CoPd (space group P3m1), uniaxial strain ε = -0.75% along [1-100] | GGA-PBEsol | mean ε_trans: 0.227 %
GeNiPt (space group I-4m2) | GGA-PBEsol | cell volume per atom: 14.9 Å^3/atom